Cs2GeSe4 (space group C2/m, monoclinic) | r²SCAN + spin-orbit coupling | intrinsic Seebeck coefficient along the direction of highest electrical conductivity at 900 K: 341 uV/K | Seebeck coeff. (intrinsic, 3rd most conductive direction, 900 K): -489 uV/K
Sc8NiAu2 (space group C2/m, monoclinic) | r²SCAN | EFG tensor eigenvalue Vzz for Au: -19.6 ×10²¹ V/m² | Au quadrupolar asymmetry parameter ηQ: 0.49 | Au quadrupolar coupling magnitude: 260 MHz | highest zero-field quadrupole resonance frequency of the Au nuclei: 135 MHz
51R-silicon carbide (space group R3m, rhombohedral), hole carriers | HSE06 + spin-orbit coupling | Seebeck coefficient at 300 K and a carrier concentration of 1e+18 cm⁻³: 599 uV/K | Seebeck coefficient at 300 K and a carrier concentration of 1e+19 cm⁻³: 401 uV/K | Seebeck coefficient at 300 K and a carrier concentration of 1e+20 cm⁻³: 209 uV/K | Seebeck coefficient at 300 K and a carrier concentration of 1e+21 cm⁻³: 67 uV/K
Y3Ir2Si4 (space group C2/m, monoclinic) | r²SCAN | EFG tensor eigenvalue Vzz for Ir: 16.4 ×10²¹ V/m² | Ir quadrupolar asymmetry parameter ηQ: 0.65 | Ir quadrupolar coupling magnitude: 324 MHz | highest zero-field quadrupole resonance frequency of the Ir nuclei: 173 MHz
SrPtGa3 (space group Cmcm) | r²SCAN | EFG tensor eigenvalue Vzz for Pt: 12.3 ×10²¹ V/m² | Pt quadrupolar asymmetry parameter ηQ: 0.24
BaMg2Sn2 (space group P4/nmm, tetragonal), hole carriers | r²SCAN + spin-orbit coupling (remark: The undoped crystal's own electrons and holes change the coefficient by 10 μV/K or more up to 10²¹ per cm³ at 300 K, up to 10²¹ at 600 K and up to 10²¹ at 900 K, and the second set's often at heavier doping and lower temperature too. Those values, of which some even have their sign reversed, hang on the overlap, and on giving electrons and holes the same relaxation time. r2SCAN can close a real gap. HSE06 gives these bands no gap) | Seebeck coefficient at 300 K and a carrier concentration of 1e+20 cm⁻³: 4 uV/K
TaMnIrPt (space group Pmmm, orthorhombic) | r²SCAN + spin-orbit coupling | μ_orb of Ir (spins ∥ c): 0.013 Bohr magnetons
Sb2TeS2 (space group C2/m, monoclinic) | r²SCAN+rVV10 and r²SCAN | polaronic electron mass: 0.59 m_0